AlMnNiRu(110) slab (F-43m), slab thickness = 8.2 Å by DFT (PBEsol) => density of states within about 0.2 eV of the Fermi level 0.965 states/eV per atom, spin polarisation near the Fermi level 28.91 %, largest spin moment on one atom 3.341 μB
SiTe₃Y (P-31m), two-dimensional crystal, 1L nanosheet by optB88-vdW => calculated smallest direct gap 1.163 eV